First-principles data

formula  symmetry  method  remark  result
AgScMnCl6  P312  PBEsol  -  calculated E_g 1.50 eV
cubic Ba2 O6 Sn1 Ta1  Fm-3m, No. 225  HSE06  -  bulk elastic modulus 143 GPa
monoclinic O16 Sc7 Sr4 Y1  Pm, No. 6  r2SCAN  -  calculated E_g 4.03 eV
MgAgGaSe3  Cm  HSE06  -  calculated smallest direct gap 1.341 eV
CsKS  R-3m  SCAN  doubtful: it includes the strain energy of another functional's geometry  enthalpy of formation -1.24 eV per atom
orthorhombic C1 Hf3 N3 Zr1  Pmmm, No. 47  MACE-MPA-0 (machine-learned potential)  -  G_H 168.1 GPa; VRH-averaged elastic modulus E 421.4 GPa; Hill-averaged Poisson ratio 0.253; polycrystalline longitudinal sound velocity 6.552 km/s; speed of sound (shear waves, polycrystal) 3.766 km/s; Debye temperature from elastic constants 545.1 K
B19 TiPd  Pmma, No. 51  r2SCAN  -  DOS within ~0.2 eV of E_F 1.031 states/eV per atom; average electron speed at the Fermi level 3.209 10⁵ m/s
orthorhombic Fe1 Mn1 P2 Zr1  F222, No. 22  PBEsol  -  DOS within ~0.4 eV of E_F 0.670 states/eV per atom